Simulation summary

trigonal ScSnSbO₆ [No. 149] was studied in NEVPT2, where its energy of Cr³⁺'s ⁴T2 band equals 1.45 eV and its energy of Cr³⁺'s ⁴T1(F) band equals 2.32 eV.
Within NEVPT2, tetragonal CsGaF₄ [No. 123] is found to have an energy of Cr³⁺'s ⁴T2 band of 1.77 eV and an energy of Cr³⁺'s ⁴T1(F) band of 2.92 eV.